Calculated properties

Compound, Symmetry, Theory, Remark, Result
"MnF2(101) (P42/mnm)/FeF2(101) (P42/mnm) interface, coincidence cell 2", -, r²SCAN+rVV10, -, interfacial work of separation 1.38 J m⁻²; closest atomic contact across the interface 2.09 Å; interface dipole potential step ΔV 0.0824 eV
HfSc/amorphous Al2O3 interface, -, r²SCAN, a learned potential made the glass, vacuum WF of the gate electrode with the dielectric removed 3.11 eV; unrelaxed W_ad 4.24 J m⁻²
"GaAs(100) (F-43m) with a GaP(110) (F-43m) overlayer, coincidence cell 2", -, r²SCAN+rVV10 with HSE06 band edges, -, VBO (GaP relative to GaAs) -0.281 eV; CBO (GaP relative to GaAs) 0.626 eV
Zr2N2S(0001) (P63/mmc)/InSb(111)A (F-43m) interface, -, r²SCAN+rVV10, -, interfacial work of separation 0.460 J m⁻²; closest atomic contact across the interface 2.51 Å; interface dipole potential step ΔV 0.216 eV
Mg on SiGe(110), -, r²SCAN, -, interfacial energy σ 0.504 J m⁻²
Zr3Si2/Ge(110) Schottky contact, -, r²SCAN, -, interfacial energy σ 0.627 J m⁻²
ordered CdTe0.25S0.75, R3m, r²SCAN, -, total magnetic moment per atom 0.00 Bohr magnetons per atom
Sc2FeC2, C2/m, r²SCAN, -, bulk modulus B_0 122 GPa